## gaseous BHBr, name: bromohydridoboron
ωB97M-V//ωB97X-D3(BJ) results
cation relaxation energy (E$_{relaxed}$ − E$_{neutral}$ geometry): -1.18 eV
anion relaxation energy (E$_{relaxed}$ − E$_{neutral}$ geometry): -0.55 eV

## gaseous AlMe2(NMe2), name: (dimethylamido)dimethylaluminium
ωB97M-V//ωB97X-D3(BJ) results
cation relaxation energy (E$_{relaxed}$ − E$_{neutral}$ geometry): -0.41 eV

## gaseous Se(OH), name: hydroxoselenium
ωB97M-V//ωB97X-D3(BJ) results
cation relaxation energy (E$_{relaxed}$ − E$_{neutral}$ geometry): -0.13 eV
anion relaxation energy (E$_{relaxed}$ − E$_{neutral}$ geometry): -0.17 eV

## gaseous CuFCl, name: chlorofluorocopper
ωB97M-V//ωB97X-D3(BJ) results
remark: a ground state's spin is unsure
cation relaxation energy (E$_{relaxed}$ − E$_{neutral}$ geometry): -0.10 eV